First-principles data

| compound | symmetry | theory | remark | electronic density of states near the Fermi level (within about 0.4 eV) [states/eV per atom] | spin polarization near E_F [%] | maximum atom-resolved spin moment [Bohr magnetons] |
|---|---|---|---|---|---|---|
| Mn7Fe | #225 | TM | doubtful | 1.288 | 11.12 | 1.802 |